| formula | system | method | remark | log10 of the Cu(111)/SiOCH uptake rate ratio at 350 °C |
|---|---|---|---|---|
| bare Cu(111) against SiOCH (modelled by methylated amorphous SiO₂ with 2.8 Si-CH₃ and 1.4 OH per nm²) | initial uptake of pentakis(dimethylamido)tantalum after the inhibitor acetic acid (100 Pa; a layer with a one-molecule gap in each cell wherever it stays, which leaves SiOCH with none), precursor pressure of 10 Pa | transition-state theory on rev-vdW-DF2//r²SCAN+rVV10 (no better than guessing on published processes) | this method missed its lab check on sticking probabilities; first steps on ideal surfaces, not a film's selectivity; one patch of a glass that a learned potential made; the slab may have a lower form; this approach missed its lab check on selectivity; uptake on Cu(111) is rough | -2.2 |